| formula | space group | case | functional | remark | result |
|---|---|---|---|---|---|
| calcium gold silver germanide (CaAuAgGe₂) | I-4m2, #119 | - | DFT (PBEsol) | - | lowest optical phonon at the zone centre (negative if imaginary) 43.43 cm⁻¹ |
| SrZrP₂O₈ | C2/m, #12 | - | DFT (PBEsol) | doubtful | hole mass (harmonic mean over directions) 5.295 m_e |
| magnesium cadmium hafnium oxide (MgCd₅HfO₈) | Immm, #71 | - | HLE16 | - | mean electronic relative permittivity 3.887; long-wavelength refractive index (mean over directions) 1.972 |
| TaRhCo | P63/mmc | +3% biaxial strain in the (0001) plane, other dimensions held | hybrid DFT (HSE06) | - | density of states within about 0.2 eV of the Fermi level 0.736 states/eV per atom; energy relative to the unstrained cell 48.71 meV/atom; mean in-plane stress, positive in tension 17.82 GPa |
| iridium sulfide (Ir₃S₈) | R-3, #148 | - | DFT (PBEsol) | - | bulk modulus 122 GPa |
| SbNS₂F₆ | C2/m, #12 | at 1 GPa | optB88-vdW | - | calculated smallest direct gap 2.495 eV |
| VPtAl₂ intermetallic | P4/mmm, #123 | - | HISS | - | volume 13.9 Å³/atom |
| SrPtAuZn intermetallic | R3m, #160 | on the lattice of SrPtCuZn | DFT (PBEsol) | - | lowest optical phonon at the zone centre (negative if imaginary) 77.96 cm⁻¹ |
| Cd2Zn2SeTe3 | P3m1 | - | HSE03 | - | volume 30.7 Å³/atom |
| Mn₃FeAl₄ intermetallic | P4/mmm, #123 | -1.5% biaxial strain in the (110) plane | DFT-LDA | - | magnetic moment 0.74 μB/atom |
| rubidium tin arsenide (RbSnAs) | R3m, #160 | - | DFT (PBEsol) | - | elastic constant C13 13.15 GPa; elastic constant C33 51.06 GPa; elastic constant C44 15.96 GPa; Poisson's ratio (Hill average) 0.242; longitudinal speed of sound in a polycrystal 3.288 km/s; transverse speed of sound in a polycrystal 1.918 km/s |
| AlBP₂ | R3m, #160 | at 3 GPa | TASK | - | calculated band gap 1.09 eV |
| RhPtAl2 | Cmmm | on the lattice of RhNiAl2 | HSE03 | doubtful: it relaxed to a cell whose proportions differ from the given one's by over 8% | calculated band gap 0.00 eV |
| Ca3NF3 | P21/m | - | hybrid DFT (HSE06) | - | volume 15.4 Å³/atom |
| bismuth niobium oxide (BiNbO₄) | I4₁/a, #88 | - | hybrid DFT (HSE06) | - | formation energy -2.11 eV/atom |
| Cs₂AgBiBr₆ double perovskite | - | +1.5% biaxial strain in the (001) plane | LAK | - | volume 38.3 Å³/atom |
| sodium gold hafnium telluride (NaAu₃HfTe₄) | P-43m, #215 | - | r2SCAN0 | - | calculated band gap 2.11 eV |
| LiThNTe | R-3m | - | PET-MAD-S 1.6 (machine-learned potential) | - | volume 21.4 Å³/atom |
| niobium platinum silicide (NbPtSi) | Pnma, #62 | - | DFT (PBEsol) | - | formation energy -0.87 eV/atom |
| HfNb2Ni6Ga3 | Immm | - | HISS | - | calculated band gap 0.00 eV |
| Ag₂In₂S₃Se | C2, #5 | - | r2SCAN+SOC | - | volume 25.4 Å³/atom |
| Cu₂MnTiS₂Se₂ | Fmm2, #42 | - | DFT (PBEsol) | not the ground state | bulk modulus 77 GPa |
| Ag₃Cu intermetallic | I4/mmm, #139 | - | EAM (force field) | - | lowest optical phonon at the zone centre (negative if imaginary) 113.0 cm⁻¹ |
| radium bismuth oxide (RaBi₂O₆) | P-31m, #162 | - | r2SCAN+D3(BJ) | without LO-TO splitting | highest zone-center phonon 577 cm-1 |